{"compound": "CCl2N2Pb2", "space_group": "C2/m", "method": "DFT-PBEsol", "⟨d_NN⟩ (Pb site, 3-fold coordination) [Å]": 2.579}